{"compound": "UCu₄Au", "space_group": "No. 216", "system": "197Au Mössbauer resonance", "method": "r2SCAN", "quadrupole splitting ΔEQ of Au [mm/s]": -0.24, "electric field gradient (EFG) Vzz at gold nuclei [×10²¹ V/m²]": -2.28, "quadrupole asymmetry parameter for gold": 0.00}
{"compound": "Ag₄AuO₄", "space_group": "No. 87", "system": "197Au Mössbauer resonance", "method": "r2SCAN", "quadrupole splitting ΔEQ of Au [mm/s]": 1.59, "electric field gradient (EFG) Vzz at gold nuclei [×10²¹ V/m²]": 14.9, "quadrupole asymmetry parameter for gold": 0.00}